Simulation summary

substitutional H on an O site in amorphous tin zinc oxide (Sn/Zn = 1/1), charge state 0, H–Sn bond lengths 1.83, 2.25 and 2.34 Å, nearest H–O distance 2.56 Å | r2SCAN (remark: a learned potential made the glass) | Bader charge on H: -0.45 e